| compound | symmetry | method | result |
|---|---|---|---|
| Tc$_{2}$WCsAs$_{3}$ | P2$_{1}$/m, No. 11 | r2SCAN+rVV10 | density 6.91 g/cm3; energy relative to the most stable decomposition products 21 meV atom⁻¹; cohesive energy E$_{c}$ 4.88 eV atom⁻¹ |
| TaHfCsO$_{5}$ | P2$_{1}$/m, No. 11 | DFT-r2SCAN | total magnetic moment per atom 0.00 μB per atom |
| Sr2Bi2Fe4O11 | Amm2 | DFT-r2SCAN | maximum local magnetic moment 3.61 Bohr magnetons; net magnetization 0.00 T; energy by which FM order is favored over the best competing order -352 meV per magnetic atom |
| NiCo$_{3}$GdB$_{4}$ | Pmn2$_{1}$, No. 31 | DFT-r2SCAN | maximum local magnetic moment 7.00 Bohr magnetons; net magnetization 0.00 T; absolute spin polarisation at the Fermi level 0.0 %; energy by which FM order is favored over the best competing order -22 meV per magnetic atom |
| InAgRb$_{2}$Br$_{6}$ | P2$_{1}$/c, No. 14 | DFT-HSE06 | calculated direct gap E$_{g}$^dir 1.97 eV |
| Li2MnAgP2 | I-42d | DFT-r2SCAN | maximum local magnetic moment 3.80 Bohr magnetons; net magnetization 0.47 T; absolute spin polarisation at the Fermi level 100 %; energy by which FM order is favored over the best competing order 83 meV per magnetic atom |
| Ga$_{4}$PdMn | P4$_{2}$/mmc, No. 131 | DFT-r2SCAN | calculated band gap E$_{g}$ 0.00 eV |
| Be$_{3}$Sr$_{2}$O$_{5}$ | P321, No. 150 | DFT-HSE06 | calculated band gap E$_{g}$ 4.83 eV |